Calculated properties

At the PBE level, the (001) surface of rock-salt ZrN in Fm-3m (15.9 Å film) (remark: doubtful: it includes the strain energy of another functional's geometry) shows a surface energy of 1.36 J m⁻².

According to rev-vdW-DF2, Cl_Te (next to 1 Hf and 2 Ti) in TiHfSe2Te2 in Pm, #6 (1 in 8) has a substitutional energy of -1.39 eV.

At the PBE level, a (010)-oriented surface of In2GaAlN4 (indium gallium aluminum nitride) in Cm, #8 (8.4 Å film) shows a mean distance to the closest neighbouring atom of 1.952 Å, a slab thickness d between the centres of the outermost atoms of 7.159 Å and a min. internuclear distance of 1.815 Å.

According to WC, the (101) surface of Ni2B in I4/mcm (8.0 Å film) has a mean density of states in a window of roughly ±0.2 eV centred on EF of 0.617 states/eV per atom.